First-principles data

low-density a-InGaZnO4 (ρ = 4.75 g/cm³), mean spectrum of 32 random O atoms, defects: none, broadening: 1 eV, energy calibration: ZnO peak (expt.)
functional: r2SCAN with a full core hole
remark: not checked against measurements; a learned potential made the glass
oxygen K-shell absorption cross-section σ at the spectrum's only peak: 0.93 Mb

Si(111) capped by a monolayer of H, one on each topmost Si, etch step (*Si)3SiH + HBr(g) → (*Si)3SiBr + H2(g) (HBr replacing H), simulation cell with a 1.15 nm² cross-section parallel to the surface
functional: transition-state theory on r2SCAN+rVV10
remark: this method missed its lab check on barriers
base-10 logarithm of the forward rate per unoccupied site in s⁻¹, from the gas at 1 Torr, 25 °C: -15.2
base-10 logarithm of the forward rate per unoccupied site in s⁻¹, from the gas at 1 Torr, 250 °C: -7.4
base-10 logarithm of the forward rate per unoccupied site in s⁻¹, from the gas at 1 Torr, 600 °C: -3.1
log10 of the rate constant (s⁻¹) from the adsorbed state at 25 °C: -7.5

clean (111) surface of copper, reaction Hf(OtBu)4 → Hf(OtBu)3* + OtBu* (Hf(OtBu)4 = tetrakis(tert-butoxo)hafnium) at a full inhibitor layer of butanethiol (bound by BuSH → C4H9S* + ½ H2; 6.1 per nm²), 1.48 nm² surface unit cell, gas-phase pressure of 10 Pa
functional: transition-state theory on optB88-vdW//r2SCAN+rVV10
remark: not checked against measurements; a higher saddle may lie on the way; a surface atom is drawn up, over an unknown barrier; an inhibitor lifts off the surface, over an unknown barrier; an unconfirmed saddle; includes a rearrangement of the surface; the inhibitors move aside, over an unknown barrier; with estimated vibrations
Arrhenius activation energy Ea with the adsorbed state as initial state, T = 250 °C: 2.04 eV
log10 of the rate constant from the adsorbed state in s⁻¹ at 250 °C: -7.0
log10 of the site-normalised forward rate (s⁻¹) at 250 °C, reverse step neglected: -16.2

one Hf atom replacing In in the vicinity of the bixbyite-type In2O3(001)/amorphous Al2O3 interface, in bixbyite In2O3, 3.7 Å from interface 1
functional: r²SCAN
remark: one site in one model; shallow levels aren't counted
stable charge state across the band gap of bixbyite In2O3: 1 e

exchange reaction SiBr4(g) + AlH(CH3)2(g) → SiHBr3(g) + Al(CH3)2Br(g)
functional: PW6B95-D3(BJ)//ωB97X-D3(BJ)
remark: not checked against measurements
TS enthalpy at 298 K relative to separated reactants (singlet pathway, step 2 of 2): -22.4 kJ mol⁻¹

dissociation step *W(OH)Cl4 → *WCl4 + *OH on the (110) facet of W
functional: optB88-vdW//rev-vdW-DF2
remark: this method puts whole depositions too far uphill
energy change of the surface reaction, each species adsorbed on its own: -0.47 eV

amorphous indium gallium zinc oxide with an atomic ratio of In:Ga:Zn = 2:2:1, In atom (bonded to 6 O at 2.07 to 2.48 Å), quenched, defect-free, sample ID 3
functional: LAK on r2SCAN geometries
remark: such values missed their lab check, which had only other elements; a learned potential made the glass
¹¹⁵In NQCC (C_Q): -276 MHz

lone Ir adatom on a suspended 1T-PtSe2 sheet, one layer thick, with a single Pt vacancy, binding site reached from above, in-plane periodic sheet, 47 atoms per cell excluding the adatom
functional: HSE06+rVV10 on r2SCAN+rVV10 geometries
HOMO level, with the atom-side vacuum level as zero: -5.51 eV
E_LUMO − E_vac (atom side): -4.49 eV

ZrO2 in the tetragonal P42/nmc structure with Ga replacing 6.25% of the cations, charge-balanced by vacancies on 1.56% of the O sites, cell and ions relaxed to zero stress, single Zr30Ga2O63 SQS cell
functional: r2SCAN+rVV10
Z*(Ga), mean: 3.32 e
Z*(Zr), mean: 5.39 e
Z*(O), mean: -2.67 e

NiSi2 (nickel disilicide) (space group Fm-3m), unsupported 0.45-nm-thick nanosheet with (100) faces, made, 3 atomic planes, top and bottom surfaces terminated by silicon
functional: PBEsol on rescaled r2SCAN geometries
remark: not checked against measurements
energy per atom relative to the bulk crystal at 0 K (excess atoms referenced to diamond-structure Si): 0.607 eV per atom
nominal-area surface energy γ (0 K, excess atoms at the chemical potential of bulk Si in the diamond structure): 1.67 J m-2

gas-phase ligand exchange Ru(C2H5)Cp(CO)2 + Al(CH3)3 → Ru(CH3)Cp(CO)2 + Al(C2H5)(CH3)2
functional: transition-state theory with Eckart tunneling on PBE0-D3(BJ)//ωB97X-D3(BJ)
remark: not checked against measurements; a lower saddle may exist
log₁₀ of the rate coefficient in cm³ molecule⁻¹ s⁻¹ at 100 °C in the high-pressure limit: -34.5
log₁₀ of the rate coefficient in cm³ molecule⁻¹ s⁻¹ at 200 °C in the high-pressure limit: -30.6
log₁₀ of the rate coefficient in cm³ molecule⁻¹ s⁻¹ at 300 °C in the high-pressure limit: -28.0
log₁₀ of the rate coefficient in cm³ molecule⁻¹ s⁻¹ at 400 °C in the high-pressure limit: -26.2

Ir (space group Fm-3m), free-standing 3 nm thick (110) film, 22 atomic layers, 300 K, current along [1-10]
functional: r²SCAN
remark: not checked against measurements
width-normalized ballistic conductance: 58.8 G₀/nm
ballistic conductance per unit area: 1.52 ×10¹⁵ S/m²
ballistic conductance per unit area relative to bulk: 0.758
electrical conductivity normalized to the bulk value for the same constant relaxation time: 0.609